Calculated properties

We ran r2SCAN+rVV10 on a surface Ru atom (bonded to 9 Ru, and to 2 C of the adsorbate; 1.0 Å below the adsorbate-free surface's top heavy atom) beside intact adsorbed hexafluorobutadiene on O(2×2)/Ru(0001) surface with hcp-site O at 1/4 ML coverage (coverage 0.99 × 10¹⁴ cm⁻²) (remark: at best metastable, as a reacted form is lower; a bond of the surface opens) and found that its shortest Ru–Ru bond length is 2.61 angstrom, its max. Ru-Ru bond distance is 2.78 angstrom, its shortest surface–adsorbate Ru–C distance is 2.15 angstrom and its d_max(Ru–C_ads) is 2.21 angstrom.

We ran r²SCAN on a Zn atom (bonded to 4 O; 3.68 Å from the defect) at an O vacancy (charge +2; the missing O was bonded to 3 In and 1 Zn; nearest metals In at 2.2 Å, In at 2.3 Å, In at 2.6 Å, Zn at 2.7 Å and Ga at 3.1 Å) in a-InGaZnO4 (cooling rate 3 K/ps) (remark: such values missed their lab check; a learned potential made the glass) and found that its QCC C_Q for Zn-67 is 17.4 MHz and its quadrupole asymmetry parameter η is 0.89.

We ran optB88-vdW//rev-vdW-DF2 on the reaction IrI3* → IrI2* + I* on Ir(111) (remark: the same calculation in rev-vdW-DF2 missed its lab check) and found that its activation energy from the adsorbed reactant is 0.28 eV.

We ran PBEsol + Kubo-Greenwood on randomly located hydrogen interstitial defects (H_i) in cobalt (#194) (3.1 for every 100 sites of the host lattice, starting from ferromagnetic order, stationary atoms, mean over transport directions, conductivities of both spins summed) (remark: not checked against measurements; the extrapolation to zero broadening is over 20% unsure; may be somewhat high, as the method gives the perfect crystal a resistivity too; spin mixing could raise it; functionals differ widely on it) and found that its ρ_res is 3.3 uOhm cm and its residual resistivity per unit defect concentration is 1.1 μΩ cm per % of sites.

When the band of the symmetric C-H stretch of CH2 bonded to C and N (2 modes per cell) at the reacting site after the step Ge-H* + Hf(NEtMe)4 → Ge-Hf(NEtMe)3* + HNEtMe on 2×1-reconstructed (100) face of germanium with one hydrogen atom chemisorbed on every dimer atom (simulation cell of 1.3 nm²) is calculated with r2SCAN+rVV10 (remark: the product may have lower forms), the harmonic vibrational frequency (intensity-weighted average) is 2924 cm-1, the fundamental frequency in the Morse oscillator model is 2785 cm-1 and the harmonic vibrational frequency upon H-to-D isotopic substitution is 2126 cm-1.

We ran ωB97M-V/SMD//B3LYP-D4 on the aqueous cleavage of the B-O bond of B(OH)2-OB(OH)2 (a cluster model of B2O3) by H3PO4 (3 further explicit waters, etchant at 1 mol/L, associative path) (remark: this method missed its lab check; the change with temperature is unreliable) and found that its largest free energy barrier at 80 °C measured from the reactants or any preceding minimum is 57.4 kJ mol⁻¹, its log10 k (Eyring, per bond, k in s⁻¹, 80 °C, 1 M etchant) is 4.4, its largest free energy barrier at 160 °C measured from the reactants or any preceding minimum is 74.2 kJ mol⁻¹ and its log10 k (Eyring, per bond, k in s⁻¹, 160 °C, 1 M etchant) is 4.0.

When an O atom (bonded to 3 Ga; 3.75 Å from the defect) at interstitial H (charge -1; as H on metal; nearest metals Ga at 1.5 Å, Ga at 2.5 Å, In at 2.5 Å, Ga at 3.0 Å and Ga at 3.2 Å) in amorphous oxide of In and Ga in the atomic ratio 1:5 is calculated with LAK on r2SCAN geometries (remark: such values missed their lab check; a learned potential made the glass; usually not the lowest form at this charge; includes a lasting rearrangement of the glass; the sign means little, as η is near 1), the oxygen-17 quadrupolar coupling C_Q is -3.60 MHz.

We ran HSE06 on r2SCAN geometries on an O atom (bonded to 2 In and 2 Zn; 3.69 Å from the defect) at an O vacancy holding one H (charge +1; as H on metal; the missing O was bonded to 4 Zn; nearest metals Zn at 1.7 Å, Zn at 2.0 Å, Zn at 2.4 Å, Zn at 2.6 Å and Zn at 3.4 Å) in amorphous oxide of In and Zn in the atomic ratio 1:3 (remark: such values missed their lab check; a learned potential made the glass; includes a lasting rearrangement of the glass) and found that its oxygen-17 quadrupolar coupling C_Q is 2.07 MHz.

We ran DD-PBE0 + transition-state theory with r2SCAN prefactors on a-Ga-Zn-O (Ga:Zn = 2:1) containing an H_i defect (168-atom supercell, sample 8) (remark: a learned potential made the glass; the activation energy is too high, to judge by measurements) and found that its common logarithm of the defect's diffusion coefficient in cm² s⁻¹, charge state +1, 100 °C is -18.5, its common logarithm of the defect's diffusion coefficient in cm² s⁻¹, charge state +1, 200 °C is -15.0, its common logarithm of the defect's diffusion coefficient in cm² s⁻¹, charge state +1, 300 °C is -12.7 and its common logarithm of the defect's diffusion coefficient in cm² s⁻¹, charge state +1, 400 °C is -11.1.

When the gas-phase ion-pair formation e⁻ + CuCp(CNMe) → Cu(CNMe)⁺ + Cp⁻ + e⁻ (CNMe: methyl isocyanide) is calculated with PBE0-D3(BJ)//ωB97X-D3(BJ) (remark: not checked against measurements), the reaction threshold energy from thermochemistry at 0 K is 7.44 eV.

We ran LAK + Boltzmann transport with a constant mean free path on NaSn5 (#113) (r2SCAN-relaxed structure) (remark: the same calculation in r2SCAN missed its lab check; so anisotropic that a polycrystal's value can lie far from the mean; numerically unsure, as it hardly conducts in one direction) and found that its apparent carrier concentration from the magnitude of the mean Hall coefficient at 295 K is 0.290 ×10²² cm⁻³.

We ran GGA-PBEsol on the band of the antisymmetric Si-Cl stretch of Cl bonded to Si (mixed with the skeletal bend at Si bonded to three Cl and O; 2 modes per cell) at the reacting site after the step Hf-O-H* + SiCl4 → Hf-O-SiCl3* + HCl (earlier: HfCl4 binds at O-H and loses Cl as HCl, then H2O replaces the grafted group's Cl with OH, releasing HCl (three times)) on hydroxylated (101) face of α-cristobalite SiO2 with 4.9 OH nm⁻² present as single silanols (simulation cell of 1.6 nm²) (remark: the product may have lower forms) and found that its mean length of the bonds involved in the stretch is 2.034 angstrom.